Computed values

* LiTaO3 (R3c), LiNbO3 structure, sheared on the (01-12) plane in the [01-1-1] direction, all other stresses zero: r2SCAN distance between the Li-O neighbours that the load stretches most (at 0% shear strain) 2.034 Å, distance between the Li-O neighbours that the load stretches most (at 1.4% shear strain) 2.051 Å, distance between the Li-O neighbours that the load stretches most (at 3.5% shear strain) 2.076 Å, distance between the Li-O neighbours that the load stretches most (at 7% shear strain) 2.119 Å, distance between the Li-O neighbours that the load stretches most (at 10.5% shear strain) 2.163 Å, distance between the Li-O neighbours that the load stretches most (at 12.2% shear strain) 2.190 Å
* LiNbO3 (R3c), LiNbO3-type phase, biaxial tension in (10-10), ε_xx = ε_yy, σ_zz = 0, z normal to the plane: r2SCAN distance between the Li-O neighbours that the load stretches most (at 6.4% biaxial strain) 2.491 Å, distance between the Li-O neighbours that the load stretches most (at 6.9% biaxial strain) 2.565 Å, distance between the Li-O neighbours that the load stretches most (at 8% biaxial strain) 2.712 Å, distance between the Li-O neighbours that the load stretches most (at 10% biaxial strain) 2.949 Å